First-principles data

Formula & Symmetry & Method & Interband ε2 (3 eV) & Interband ε2 (5 eV) \\
\hline
ZnMg2La & Cmcm & r2SCAN & 4.6 & 5.1 \\